DFT results

Compound; System; Functional; Remark; r‡(H–I) for the reacting atoms [Å]; r‡(Hf–O) for the reacting atoms [Å]; r‡(O–H) for the reacting atoms [Å]; r‡(Hf–I) for the reacting atoms [Å]
amorphous HfO2 with 6.7 OH/nm²; "reaction O-H* + HfI4 → O-HfI3* + HI at a full inhibitor layer of (dimethylamino)trimethylsilane (bound by SiMe3(NMe2) + H* → SiC3H9* + C2H7N; 2.5 per nm²), supercell area of 1.19 nm²"; r²SCAN+rVV10; one patch of a glass that a learned potential made; 1.87; 1.91; 1.34; 3.93